Computed values

With transition-state theory on r2SCAN+rVV10, we obtain for the reaction Mo(MeCp)(CO)2(NO) → Mo(MeCp)(CO)2* + NO* (Mo(MeCp)(CO)2(NO) = dicarbonyl(methylcyclopentadienyl)(nitrosyl)molybdenum) on bare Ru(0001) surface (supercell area 1.01 nm², p_gas = 10 Pa) (remark: this method missed its lab check on sticking probabilities; with estimated vibrations) a log10 of the forward prefactor in s⁻¹ at 250 °C, with the adsorbed state as the initial state of 13.6 and a log10[k(250 °C)/s⁻¹] for the adsorbed precursor state reacting of 7.2.